First-principles data

| Crystal | Space group | System | Theory | E_vac − E_VBM (HSE06) [eV] | Electron affinity χ calculated with HSE06 [eV] |
|---|---|---|---|---|---|
| KSb(101) | P2₁2₁2₁, No. 19 | against: water | HSE06, with the vacuum from r²SCAN+rVV10 | 2.83 | 1.64 |